Ga2Sb2TeS3Se2 (space group P1) was studied in HSE06 hybrid DFT, where its formation energy per atom equals -0.4 eV per atom.
Within HSE06 hybrid DFT, MnAuS2 (space group R-3m) (remark: doubtful: it relaxed to a cell whose proportions differ from the given one's by over 8%) is found to have a formation energy per atom of -0.5 eV per atom.
Within DFT-LDA, PbK2F6 (space group P-3m1) is found to have a formation energy per atom of -2.6 eV per atom.
Sn3CdPb2Te6 (space group C2/m) was studied in DFT-LDA (remark: doubtful: it includes the strain energy of another functional's geometry), where its formation energy per atom equals -0.3 eV per atom.